First-principles data

Sr2TeF2 [I4/mmm] by DFT-r2SCAN → phonon thermal conductivity κph in the direction where it is highest, from the Boltzmann equation with r2SCAN at 300 K 4.52 W/(m·K)